Computed values

KCaMnO4 (Fdd2), element: K, temperature: 1200, vacancies: 2 by PET-OMat, by classical dynamics (remark: an upper limit) → log10 of K's tracer diffusion coefficient (or its upper limit) at 1200 K with 2% of its sites empty, in dynamics under a universal potential -6.92 cm²/s, log10 of K's ionic conductivity (or its upper limit) at 1200 K with 2% of its sites empty, in dynamics under a universal potential -2.81 S/cm